Calculated properties

compound; symmetry; case; functional; remark; result
rutile (titanium dioxide); -; Mo interstitial; DFT-r2SCAN; the guest may have taken a host atom's site; d_min(Mo–O), q = +4 1.82 Å
rutile germanium dioxide; P4_2/mnm, no. 136; Mo interstitial; DFT-r2SCAN; -; "d_min(Mo–O), q = +6 1.75 Å; d_min(Mo–O), q = +5 1.78 Å; d_min(Mo–O), q = +3 1.90 Å; d_min(Mo–O), q = +2 1.96 Å"